| Compound | Symmetry | Case | Functional | Result |
|---|---|---|---|---|
| Ti₅Ge₃ | P6₃/mcm | Y_Ti (15-fold site), 1 in 20 | DFT-r2SCAN | unit-cell edge length a 7.584 Å; cell parameter along the c axis 5.244 Å; ⟨d⟩ from the doped site to its 15 NNs 3.126 Å; volume change per atom 2.370 % |
| HgCd₅S₄Te₂ | P1 | Cl_S (site 3 of 4), 1 in 16 | DFT-r2SCAN | unit-cell edge length a 4.355 Å; b-axis length 7.506 Å; cell parameter along the c axis 11.46 Å; ⟨d⟩ from the doped site to its 4 NNs 2.867 Å; volume change per atom 1.430 % |